Simulation summary

r2SCAN+rVV10 gives BaMnCoP$_{2}$ (I$\bar{4}$m2, tetragonal) a N(E) within ~0.4 eV of E$_{F}$ of 0.576 states/eV per atom.
GGA-PBEsol gives a (110) film of Co2PtNi2 (about 7 Å thick (on the ordered crystal's own axes)) a total magnetic moment per atom of 1.02 μB/atom.
r²SCAN predicts that a neutral Cl vacancy in YH2Cl (P6/mmm) (32-atom cell) has a mean outward relaxation of the nearest neighbours around the defect of 0.090 angstrom and a largest displacement of a host atom of 0.090 angstrom.
PBEsol+DMFT predicts that substitutional Zn on the Mn site in HMnOCl (Cmc2$_{1}$, orthorhombic) (1 in every 8 substituted) has a largest long-lived d-shell local moment in the paramagnetic state of 4.874 μ_B and an instantaneous d-shell moment (maximum over sites) of 4.886 μ_B.
GGA-PBEsol predicts that Na$_{3}$Bi$_{3}$ZrS$_{8}$ (R$\bar{3}$m, rhombohedral) has an average volume per atom of 24.4 Å³/atom.
GGA-PBEsol gives Ru$_{2}$Co$_{3}$Ni$_{5}$ (P3m1, trigonal) an a-axis lattice constant of 2.537 angstrom and a unit cell dimension c of 20.05 angstrom.
r²SCAN predicts that a (001) slab of CaIrO$_{3}$ (Pnma, orthorhombic) (7.9 Å thick) has a surface energy σ of 1.66 J m⁻².
vdW-DF3-opt2 predicts that Hf substituting for Y in tetragonal YC2 (I4/mmm) (1 in 8) has a N(E) within ~0.4 eV of E$_{F}$ of 0.268 states/eV per atom.
HSE predicts that a (10$\bar{1}$0) slab of La$_{6}$InSn$_{2}$ (P$\bar{6}$2m, hexagonal) (7.5 Å thick) has a work function φ of 2.64 eV.
HSE gives substitutional Ge on the In site (site 4 of 4) in In$_{6}$NP$_{5}$ (Pmm2, orthorhombic) (1 in every 12 substituted) (remark: doubtful: it includes the strain energy of another functional's geometry) a substitution energy E$_{sub}$ of 1.09 eV.
GAM predicts that the (110) surface of Ti2TaNbC4 (P4mm) (6.6 Å film) (remark: doubtful: it includes the strain energy of another functional's geometry) has a surface energy σ of 1.18 J m⁻².
r²SCAN gives substitutional La on the Mo site in Cr3Si-type Mo$_{3}$Sn (16.7% La doping) a ⟨d$_{NN}$⟩ (dopant site, 14-fold coordination) of 3.147 angstrom and a relative change in mean atomic volume of 13.62 %.
r2SCAN+D3(BJ)-ATM gives Ba$_{3}$ScTi$_{2}$O$_{9}$ (P$\bar{3}$m1, trigonal) a N(E) within ~0.4 eV of E$_{F}$ of 0.444 states/eV per atom, a spin polarisation near the Fermi level of -44.09 % and a max. atomic spin moment m$_{s}$ of 0.193 μ_B.
vdW-DF2 predicts that a neutral vacant La site in LaGaSe$_{2}$ (Pmc2$_{1}$, orthorhombic) (supercell size: 32 atoms, reference: pure elements) (remark: doubtful: it includes the strain energy of another functional's geometry) has an E$_{f}$ of 5.26 eV.
r²SCAN predicts that MgPb4S4Se (Cm) has an a-axis lattice constant of 7.167 angstrom, a b-axis lattice constant of 4.137 angstrom and a unit cell dimension c of 17.31 angstrom.
DFT-LDA gives a (110) slab of Hf$_{2}$CuGa (Fm$\bar{3}$m, cubic) (9.2 Å thick) a work function φ of 4.41 eV.
HSE predicts that Si substituting for Zn in LiNbO3-type ZnTiO3 (R3c) (1 in 8) has a calculated maximum gap around the Fermi energy of 3.552 eV, a calculated energy gap between occupied and unoccupied states of 0.000 eV, a cell spin magnetic moment of 2 μ_B and a max. atomic spin moment m$_{s}$ of 0.396 μ_B. Measurements on undoped ZnTiO3 (R-3) find a band gap of 3.1 eV.
HSE gives O substituting for N (site 2 of 8) in InAl7N8 (Pm) (1 in 16) a calculated maximum gap around the Fermi energy of 3.144 eV and a calculated energy gap between occupied and unoccupied states of 0.000 eV.
r²SCAN predicts that a neutral vacant Ni site in TiNi$_{2}$Si$_{6}$ (P$\bar{3}$m1, trigonal) (supercell size: 36 atoms) has a N(E) within ~0.4 eV of E$_{F}$ of 0.356 states/eV per atom.
r²SCAN gives a (10-10) film of Ca$_{2}$Ag (thickness of about 7 Å, with substitution of the outermost Ca by Sr) a calculated bandgap of 0.00 eV.
HSE gives a (100) slab of EuAgSeF (P4/nmm, tetragonal) (10.2 Å thick) an ionization energy of 3.72 eV.
GGA-PBEsol predicts that W substituting for Hf (14-fold site) in Hf2NiCu3Al2 (P3m1) (1 in 8) has a N(E) within ~0.4 eV of E$_{F}$ of 0.421 states/eV per atom.
r²SCAN predicts that a (010) slab of CaTi$_{2}$N$_{3}$ (Immm, orthorhombic) (4.1 Å thick) has a calculated bandgap of 0.00 eV.
GGA-PBEsol predicts that substitutional Pd on the Rh site in BaRhB (P4/nmm, tetragonal) (1 in every 8 substituted) has a N(E) within ~0.4 eV of E$_{F}$ of 0.634 states/eV per atom.
HSE predicts that NiRhCo8Pt (Cm) (remark: doubtful: the run may have ended in a false, metastable or unconverged electronic or spin state) has a total magnetic moment per atom of 1.65 μB/atom.
GGA-PBEsol gives Ta$_{3}$Mn$_{3}$Co$_{3}$Al$_{2}$Ga (Imm2, orthorhombic) a heat of formation of -0.38 eV atom⁻¹.
r²SCAN predicts that TaNb$_{9}$C$_{5}$ (P3m1, trigonal) has an a-axis lattice constant of 3.130 angstrom and a unit cell dimension c of 24.90 angstrom.
HSE predicts that Pd$_{4}$Pt$_{5}$ (I4/mmm, tetragonal) has a N(E) within ~0.4 eV of E$_{F}$ of 1.208 states/eV per atom.
HSE predicts that the (100) surface of FeNbGe2 (P4/nmm) (7.2 Å film) (remark: doubtful: it includes the strain energy of another functional's geometry) has a surface energy σ of 2.17 J m⁻².
MACE-MPA-0 (machine-learned potential) predicts that substitutional P on the C site (site 1 of 2) in Ti$_{2}$CN (P$\bar{1}$, triclinic) (1 in every 6 substituted) has a substitution energy E$_{sub}$ of 1.29 eV.
r²SCAN predicts that the (110) surface of fluorite-type PtSn2 (Fm-3m) (11.4 Å film) has a work function φ of 4.57 eV.
r²SCAN gives FeRh$_{4}$AuGa$_{2}$ (P4/mmm, tetragonal) (remark: doubtful: it relaxed to a cell whose proportions differ from the given one's by over 8%) a total magnetic moment per atom of 0.63 μB/atom.